Simulation summary

Calculations on monolayer H-WTe2 on a polar monolayer of α-In2Se3 (2×2 on √3×√3 cells, rotated by 30°, the polar layer strained to fit, the polar layer's dipole away from H-WTe2, which lies on its sixfold side) with r²SCAN+rVV10 (remark: not checked against measurements; rough, as the gap is nearly or fully closed) yield a valence band edge of H-WTe2 relative to the vacuum below the polar layer of -4.074 eV, a conduction band offset (H-WTe2's edge minus the polar layer's) of 1.328 eV and a conduction band edge of H-WTe2 relative to the vacuum below the polar layer of -2.897 eV.